Calculated properties

We ran DFT (PBEsol) on K2BeO2 (I4/mmm) and found that its calculated bandgap energy is 2.73 eV.

When cubic Li₃Sb is calculated with HSE06 hybrid DFT, the calculated bandgap energy is 1.20 eV. Experiment gives Li3Sb (Fm-3m) a band gap of 1.25 eV (β).

When monoclinic Hg₄S₂SeTe (Pm) is calculated with DFT (PBEsol), the calculated bandgap energy is 0.00 eV.

When ScBiAs2O8 (Pnc2) is calculated with HSE06 hybrid DFT, the calculated bandgap energy is 4.78 eV.